First-principles data

1. wurtzite gallium(III) nitride, osmium incorporated on the gallium sublattice, charge 0, spin 1/2, about Cs symmetry, nucleus: Ga with 4 N at 1.93 to 1.95 Å, 3.13 Å from the atom with the most spin, mean of 2 alike: r2SCAN on HSE06 geometries (remark: the isotropic part lacks core polarization; in a test radical the isotropic part was over 25% off the all-electron value) A_iso(⁶⁹Ga) -54.3 MHz, dipolar hyperfine coupling T(⁶⁹Ga) (A∥ = A_iso + 2T) 3.67 MHz
2. zincblende gallium(III) arsenide in F-43m, #216, boron incorporated on the gallium sublattice paired with an arsenic monovacancy, charge 0, spin 1/2, about Cs symmetry, nucleus: Ga with 4 As at 2.45 to 2.49 Å, 3.92 Å from the atom with the most spin, mean of 2 alike: DD-PBE0 on HSE06 geometries (remark: this charge is never the stable one; the isotropic part lacks core polarization) A_iso(⁶⁹Ga) 53.9 MHz, dipolar hyperfine coupling T(⁶⁹Ga) (A∥ = A_iso + 2T) 1.18 MHz
3. β-gallia in C2/m, #12, lithium incorporated on the gallium sublattice paired with silicon incorporated on the gallium sublattice, charge +1, spin 1, on the Ga site with 4 O at a mean 1.84 Å and the Ga site with 4 O at a mean 1.84 Å, about C1 symmetry, nucleus: Ga with 6 O at 1.91 to 2.09 Å, 2.0 Å from the atom with the most spin: PBEsol on HSE06 geometries (remark: the isotropic part lacks core polarization) A_iso(⁶⁹Ga) -41.8 MHz, dipolar hyperfine coupling T(⁶⁹Ga) (A∥ = A_iso + 2T) -0.25 MHz
4. zincblende gallium(III) phosphide, silicon incorporated on the gallium sublattice paired with a phosphorus monovacancy, charge -1, spin 1/2, about C1 symmetry, nucleus: Ga with 4 P at 2.36 to 2.37 Å, 3.99 Å from the atom with the most spin: r2SCAN on HSE06 geometries (remark: a lower, rearranged state exists; the isotropic part lacks core polarization; in a test radical the isotropic part was over 25% off the all-electron value) A_iso(⁶⁹Ga) 120 MHz, dipolar hyperfine coupling T(⁶⁹Ga) (A∥ = A_iso + 2T) 6.33 MHz
5. InGaZnO4 (indium gallium zinc oxide) in P2/m, #10, nitrogen incorporated on the oxygen sublattice paired with an indium monovacancy, Ga and Zn ordered in rows, charge -1, spin 1/2, on the In site with 6 O at a mean 2.19 Å and the O site with 1 Ga and 3 In at a mean 2.15 Å, about C1 symmetry, nucleus: Ga with 4 O at 1.83 to 2.09 Å and 1 N at 2.00 Å, 2.0 Å from the atom with the most spin: r2SCAN on HSE06 geometries (remark: this charge is never the stable one; the isotropic part lacks core polarization; in a test radical the isotropic part was over 25% off the all-electron value) A_iso(⁶⁹Ga) -84.7 MHz, dipolar hyperfine coupling T(⁶⁹Ga) (A∥ = A_iso + 2T) 2.49 MHz